Computed values

Crystal & Case & Functional & Remark & Result \\
\hline
fcc Cu(111) / Pnma Rh2Si(010) junction & listed bottom to top, 14:2 surface-cell match, strain ≤ 2.7%, close-packed rows parallel & RPBE & the same calculation in r2SCAN missed its lab check; an idealized interface & Cu/Rh2Si work of adhesion, Cu lower and Rh2Si upper 2.19 J/m2 \\
hcp Ru(0001) / 4 atomic planes of bcc Mo(110) / hcp Ru(0001) junction & lowest layer named first, shared in-plane supercell holding 15:14:15 surface cells, peak strain 1.8%, angle between close-packed rows across the lower interface 11°, across the upper 11° & RPBE & the same calculation in r2SCAN missed its lab check; an idealized interface & adhesion energy per unit area between the Mo and the upper Ru 4.24 J/m2 \\
hcp Ru(0001) / N-terminated rocksalt TiN(111) (15 atomic planes) / hcp Ru(0001) & lowest layer named first, shared in-plane supercell holding 9:7:9 surface cells, peak strain 1.6%, angle between close-packed rows across the lower interface 19°, across the upper 19° & PBEsol & the same calculation in r2SCAN missed its lab check; an idealized interface & W_ad between the TiN and the upper Ru 3.19 J/m2 \\
the coincidence interface of Cu(111) with N-terminated wurtzite AlN(000-1) & matched at 13:9 surface cells, rotated by 13.9°, AlN strained by -2.2% and -2.2% & r2SCAN & this method missed its lab check; an idealized interface; the clean interface may be only metastable & W_adh 3.29 J/m2; work of separation, with each side retaining its own interfacial atoms 4.02 J/m2 \\
the fcc Al(111) / CsCl-type NiAl(110) junction & listed from the bottom up, matched at 10:6 surface cells, strained by up to 0.7%, each crystal's close-packed rows turned from the last one's by 19° & PBEsol & the same calculation in r2SCAN missed its lab check; an idealized interface & Al/NiAl work of adhesion, Al lower and NiAl upper 2.34 J/m2 \\
hcp Ru(0001) / D513 Ni2Al3(11-20) junction & layers listed bottom to top, 11:2 commensurate supercell, up to 2.3% strain, close-packed directions misaligned by 2° between successive crystals & r2SCAN & this method missed its lab check; an idealized interface & Ru/Ni2Al3 work of adhesion, Ru lower and Ni2Al3 upper 4.00 J/m2 \\
fcc-Rh(111)/hcp-Ru(0001)/fcc-Rh(111) with a 7-atomic-layer Ru film & listed from the bottom up, strained by up to 0.4%, close-packed rows parallel, the two leads twinned & r2SCAN & this method missed its lab check; an idealized interface; it has moments that may be an artifact & adhesion energy per unit area between the Ru and the upper Rh 5.09 J/m2 \\
Ag(111) (A1)/Ru(0001) (A3) heterojunction & layers listed bottom to top, 12:13 commensurate supercell, up to 1.6% strain, close-packed directions misaligned by 16° between successive crystals & r2SCAN & this method missed its lab check; an idealized interface & W_ad of the Ag/Ru interface with Ag below 2.43 J/m2 \\
hcp Ru(0001) / Y-terminated CrB-type YSi(010) junction & layers listed bottom to top, 16:6 commensurate supercell, up to 1.4% strain, close-packed directions misaligned by 23° between successive crystals & PBEsol & the same calculation in r2SCAN missed its lab check; an idealized interface & Ru/YSi work of adhesion, Ru lower and YSi upper 2.67 J/m2 \\
bcc Mo(110) / Pnma Rh2Si(010) junction & layers listed bottom to top, 6:1 commensurate supercell, up to 2.4% strain, close-packed directions misaligned by 5° between successive crystals & r2SCAN & this method missed its lab check; an idealized interface & Mo/Rh2Si work of adhesion, Mo lower and Rh2Si upper 4.70 J/m2 \\
coincidence interface of Al3Sc(111) with two sheets of graphene & surface cell ratio 3:16, relative rotation 30°, residual graphene strain 1.8% / 1.8% & rev-vdW-DF2 & the same calculation in r2SCAN missed its lab check; an idealized interface & W_adh 0.33 J/m2 \\
fcc Cu(111) / 1 atomic plane of hcp Ti(0001) / fcc Cu(111) junction & stack listed bottom to top, 4:3:4 surface unit cells, maximum strain 0.4%, twist between close-packed rows of successive crystals 30° then 30°, leads twinned & RPBE & the same calculation in r2SCAN missed its lab check; an idealized interface; a layer is distorted or partly rebuilt & work of adhesion (between the lower Cu and the Ti) 2.77 J/m²; adhesion energy per unit area between the Ti and the upper Cu 2.91 J/m2 \\